When Lu3S4 [C2/m, no. 12] is calculated with BEEF-vdW (remark: doubtful: it includes the strain energy of another functional's geometry), the formation energy from the elements is -2.05 eV/atom.